With HSE06 + SOC, we obtain for In0.1875Ga0.8125As/In0.375Al0.625P on GaAs(001) an electron barrier from the first layer into the second of 0.226 eV, a hole barrier from the first layer into the second of 0.881 eV, a calculated first layer's gap of 1.03 eV and a calculated second layer's gap of 2.14 eV.

With HSE06 + SOC, we obtain for In0.375Ga0.625As0.375Sb0.625/In0.25Al0.75Sb on GaSb(001) an electron barrier from the first layer into the second of 0.902 eV, a hole barrier from the first layer into the second of 0.0759 eV, a calculated first layer's gap of 0.284 eV and a calculated second layer's gap of 1.26 eV.